First-principles data

Crystal	Symmetry	System	Functional	Remark	Result
reaction Ir(acac)(CO)2(g) → Ir(s) + 13/4 C(s) + 2 CO2(g) + 7/4 CH4(g)	-	acac: acetylacetonate	r²SCAN+rVV10//rev-vdW-DF2	this method missed its lab check, putting depositions too far uphill	electronic reaction energy -2.59 eV; reaction free energy with each gas at 1 bar (200 °C) -4.23 eV; reaction free energy with each gas at 1 bar (300 °C) -4.54 eV; reaction free energy with each gas at 1 bar (400 °C) -4.84 eV
gas-phase ion-pair dissociation e⁻ + RhH(PF3)3 → Rh(PF3)3⁺ + H⁻ + e⁻	-	-	r²SCAN-D4//ωB97X-D3(BJ)	not checked against measurements	thermochemical threshold energy at 0 K 9.79 eV
bare (100) face of TiN	-	reaction Mo(C6H6)2 → C12H11Mo* + H* (by C-H scission, on the surface's metal atoms) at a full inhibitor layer of acetylacetone (enol) (bound by Hacac → C5H7O2* + ½ H2; 3.4 per nm²), less one molecule per cell,, 1.78 nm² cell, gas at 10 Pa	transition-state theory on r²SCAN+rVV10	not checked against measurements; a structure isn't fully relaxed; from a constrained structure, not a true saddle; its electronic state is in doubt; the final products' energy is unknown; with estimated vibrations	log10 of the net rate per site in s⁻¹, ignoring competing reactions (150 °C) -29.0; log10 of the net rate per site in s⁻¹, ignoring competing reactions (250 °C) -23.4; log10 of the net rate per site in s⁻¹, ignoring competing reactions (350 °C) -19.6
the gas-phase dissociative ionization e⁻ + BCl(PH3) → BCl + PH3⁺ + 2 e⁻	-	-	r²SCAN-D4//ωB97X-D3(BJ)	not checked against measurements; a ground state's spin is unsure; the neutral has a lower form	thermochemical threshold energy at 0 K 9.77 eV
B-tantalum pentoxide	C2/c	H on the O site, on the 8f site with 2 Ta neighbours at a mean 1.92 Å	r²SCAN with HSE06 band edges + a polaron self-interaction correction	such peaks were too low in GaN; this method missed its lab check on levels	emission peak if radiative (hole capture at charge 0) 3.52 eV
Lu5Ni2In4	Pbam	r2SCAN structure, axes c < a < b	r²SCAN + spin-orbit coupling + Boltzmann transport with a constant relaxation time	the same calculation in r2SCAN missed its lab check on Hall coefficients for a constant mean free path; so anisotropic that a polycrystal's value can lie far from the mean	ordinary weak-field Hall coefficient at 295 K (negative if electron-like) (field along a) -0.110 ×10⁻¹⁰ m³/C; ordinary weak-field Hall coefficient at 295 K (negative if electron-like) (field along b) 2.55 ×10⁻¹⁰ m³/C; ordinary weak-field Hall coefficient at 295 K (negative if electron-like) (field along c) -0.538 ×10⁻¹⁰ m³/C; ordinary weak-field Hall coefficient at 295 K (negative if electron-like) (averaged over directions) 0.635 ×10⁻¹⁰ m³/C
N2 interstitial in amorphous InGaZnO4	-	mean over sites beside voids, Fermi level at the conduction band minimum, against N2 gas	DD-PBE0	a learned potential made the glass; not checked against measurements; without dispersion	formation energy (charge 0) 1.18 eV
Ni (nickel)	-	Pd substitutional	RPBE	-	local moment on the solute 0.2 μB; change in the total moment from the defect -0.3 μB
Ta2N (ditantalum nitride)	P-31m	H hopping between interstitial positions	r²SCAN+rVV10 on rescaled r²SCAN geometries	not checked against measurements; reaching this path from the most stable site may cost more	migration barrier for diffusion within the (001) plane (without zero-point energy) 0.47 eV; migration barrier for diffusion within the (001) plane (with zero-point energy from r2SCAN) 0.55 eV
α-quartz silica	P3221	Fe interstitial defect, net spin 4 μB at charge +2 and 3 μB at charge +1	HISS	this method missed its lab check	transition level above valence band (+2/+1) 4.38 eV; transition level below conduction band (+2/+1) 4.59 eV
single gas-phase pair of neutral V and Hg atoms	-	lowest electronic state found, relative to the separate atoms	scalar-relativistic PBE0	not checked against measurements	interaction energy (2.2 Å apart) 1.089 eV; interaction energy (2.4 Å apart) 0.198 eV; interaction energy (2.6 Å apart) -0.169 eV
alpha-tin monoxide	P4/nmm	In on the Sn site, charge -1, atom: O with 3 Sn at 2.17 to 2.19 Å and 1 In at 2.39 Å, 2.4 Å from the defect	PBEsol ΔSCF on r²SCAN geometries	such values missed their lab check	core-level O 1s binding-energy shift (relative to the perfect crystal) -0.37 eV